{"formula": "aluminum nitride (AlN)", "case": "(Ti_Al–Zn_Al) defect complex, charge -1, spin 1/2, about Cs symmetry, nucleus: Al with 4 N at 1.85 to 1.90 Å, 3.19 Å from the atom with the most spin, mean of 2 alike", "xc": "HSE06", "remark": "the sign means little, as η is near 1", "²⁷Al quadrupolar coupling constant [MHz]": 2.26, "EFG asymmetry (Vxx − Vyy)/Vzz": 0.94}